Calculated properties

- AlH2F adsorbed on Al/Ir-terminated IrAl(110): optB88-vdW//rev-vdW-DF2 (remark: the same calculation in rev-vdW-DF2 missed its lab check on binding energies; a bond is so stretched that an adsorbate may be little more than its pieces) free energy of adsorption with harmonic vibrational contributions at 200 °C and 10 Pa -2.07 eV, free energy of adsorption with harmonic vibrational contributions at 300 °C and 10 Pa -1.82 eV, free energy of adsorption with harmonic vibrational contributions at 400 °C and 10 Pa -1.58 eV
- an isolated pair of neutral Be and Te atoms, lowest electronic state found, classical scattering by the repulsive part of the potential, by centre-of-mass energy: scalar-relativistic PBE0 (remark: not checked against measurements) cross section for momentum transfer at an energy of 100 eV 2.56 Å², cross section for momentum transfer at an energy of 300 eV 1.38 Å², cross section for momentum transfer at an energy of 1000 eV 0.613 Å², cross section for momentum transfer at an energy of 3000 eV 0.252 Å²
- indium zinc oxide (amorphous, 1 In per 1 Zn), O atom (bonded to 3 In and 1 Zn at 2.06 to 2.30 Å), defect-free, quenched sample 3: r2SCAN with semicore states (remark: such values missed their lab check; a learned potential made the glass) C_Q(¹⁷O) -2.83 MHz
- amorphous In-Ga-Zn oxide (In:Ga:Zn = 1:2:1), Ga atom (with a share of the trapped electrons; neighbours O at 1.90, 1.99, 2.00 and 2.20 Å; nearest metal Zn at 2.45 Å; 2.6 Å from the defect) at interstitial H (charge -1; as a hydroxyl; nearest metals Ga at 2.5 Å, Ga at 2.6 Å, Ga at 2.6 Å, Ga at 2.6 Å and In at 2.6 Å): HSE06 on r2SCAN geometries (remark: such values missed their lab check; a learned potential made the glass; metals trap two of the electrons, and in HSE06 such forms are almost never as stable as charge +1) ⁷¹Ga NMR quadrupolar coupling parameter C_Q -23.3 MHz, EFG asymmetry parameter η 0.29